First-principles data

Within rev-vdW-DF2, inward diffusion of F at the Si-terminated hexagonal MoSi2(10-11) surface (the most weakly bound atom of an adsorbed layer of 5.6 F atoms/nm² (4 per cell), with the others left on the surface, from its most stable site on the surface to that up to 2.15 Å deep) (remark: not checked against measurements; rough, as the saddle is mainly a motion of other atoms; the saddle leads to a state with another adatom moved) is found to have a ΔE_ZPE (transition state minus initial state) of -0.01 eV and a rate prefactor ν at 300 °C of 2.5e+12 s⁻¹.